Computed values

At the r2SCAN+rVV10 level, rhombohedral C12H30Cl3CoN6 (R-3) (remark: has imaginary modes) shows a most negative vibrational frequency of the lattice of -20 cm^-1, a maximum phonon frequency of 3332 cm^-1 and a frequency of the uppermost LO branch as q → 0 of 3332 cm^-1.
According to r2SCAN + spin-orbit coupling, holes in NaBrO2·3H2O (P-1) (remark: The holes are so heavy that they may hop rather than move in bands, which the calculation assumes) has a Seebeck coefficient at 300 K and a carrier concentration of 1e+18 cm⁻³ of 683 μV/K, a Seebeck coefficient at 300 K and a carrier concentration of 1e+19 cm⁻³ of 485 μV/K, a Seebeck coefficient at 300 K and a carrier concentration of 1e+20 cm⁻³ of 289 μV/K and a Seebeck coefficient at 300 K and a carrier concentration of 1e+21 cm⁻³ of 104 μV/K.
At the PBEsol on HSE06 bands + spin-orbit coupling level, hole carriers in cubic AlP (remark: The power factor isn't converged with the carriers' mesh of wavevectors) shows a drift mobility at 300 K of 110 cm²/Vs, a μw (300 K) of 210 cm²/Vs, a D(300 K) of 2.8 cm²/s, a carrier momentum relaxation time τm at T = 300 K of 42 fs, an acoustic-phonon resistivity share ρac/ρ to the nearest 5% of 35 and a conductivity mass (300 K) of 0.69 m0.
According to DFT-r2SCAN, trigonal BaO6SiTe (P-31c) has an rms displacement of Ba along c at 298 K of 0.073 Å, a 298 K rms displacement ⟨u_⊥c²⟩^(1/2) of barium atoms of 0.096 Å, an rms displacement of Si along c at 298 K of 0.078 Å, a 298 K rms displacement ⟨u_⊥c²⟩^(1/2) of silicon atoms of 0.062 Å, an rms displacement of Te along c at 298 K of 0.072 Å and a 298 K rms displacement ⟨u_⊥c²⟩^(1/2) of tellurium atoms of 0.056 Å.